Calculated properties

crystal, symmetry, theory, remark, cell volume per atom [A^3/atom]
Al3Ni3PtCo, P4mm, PET-OMat-S (machine-learned potential), -, 12.2
BaSiGe, P213, DFT-r2SCAN, -, 26.6
SnMn3N, Cmcm, DFT-r2SCAN, doubtful: it relaxed to a cell whose proportions differ from the given one's by over 8%, 14.3
Ni2SrF6, P-31m, DFT-r2SCAN, -, 13.8
NiCo3Fe3, I4mm, EAM (force field), -, 11.3
TiNiAl3, Cmcm, DFT-PBEsol, -, 14.3
AgAu3CaSr, C2, PET-OMat-S (machine-learned potential), -, 24.8
W4Al, I4/m, r²SCAN+SOC, -, 15.6
PdPt2TeSe5, Cm, HSE06+D3(BJ), -, 19.7
Al5Rh6Hf, Cmmm, SevenNet-0 (machine-learned potential), -, 14.2
GaAlZr6Se2, Amm2, HSE12s, -, 21.1
Pt10Mo5Ta, Immm, DFT-PBEsol, -, 15.1
Sc4BiTe3, Cmmm, SOGGA11, -, 26.1
Zr2Hf2C, C2/m, DFT-PBEsol, -, 18.6
Ti2GeSi3, Pmm2, r²SCAN+D3(BJ)+SOC, -, 14.2
CoIrCu4In6, C2/m, r²SCAN+rVV10, -, 16.0
Hg4N2ICl, P63/mmc, DFT-r2SCAN, -, 27.4
NbSiSe, P4/nmm, rVV10, -, 19.1
GaSrBa2O, P4/mmm, HISS, -, 30.4
Co4MnGe6, I-42m, PET-OMat-S (machine-learned potential), -, 14.6
In4GaAlN3As3, Cm, DFT-r2SCAN, -, 19.5
InGa2Al2Sb5, Cm, DFT-HSE06, -, 30.2
Cu6BiAsS8, F-43m, optPBE-vdW, -, 20.3
TiZrHfN2, Cm, PET-MAD-S 1.6 (machine-learned potential), -, 13.3